Computed values

| Compound | Symmetry | System | Method | Formation energy at the VBM for charge state +2 [eV] | Formation energy at the VBM for charge state +1 [eV] | Formation energy at the VBM for charge state 0 [eV] | Formation energy at the VBM for charge state -1 [eV] | Formation energy at the VBM for charge state -2 [eV] |
|---|---|---|---|---|---|---|---|---|
| CdBeSe2 | Pna21 | Se on Cd's site, in the growth that favours it most | r2SCAN with HSE06 band edges | 0.73 | 0.88 | 1.49 | 3.28 | 5.12 |